Computed values

wolfram (space group Im-3m, #229), step running along the [-111] direction on the (211) facet, no reconstruction, monolayer-high, from the (523) vicinal surface with 11.2 Å wide terraces by DFT (PBEsol) (remark: the same calculation in r2SCAN+rVV10 missed its lab check; not converged with the slab's thickness or the k-mesh) -> formation energy per step-edge period 177 meV, step line energy 64.7 meV/Å
tungsten silicide, step running along the [001] direction on the (110) facet, C11b structure, unreconstructed, one layer high, from the vicinal (320) surface with terraces 11.3 Å wide by DFT (PBEsol) (remark: the same calculation in r2SCAN+rVV10 missed its lab check) -> formation energy per step-edge period 1109 meV, step line energy 141.9 meV/Å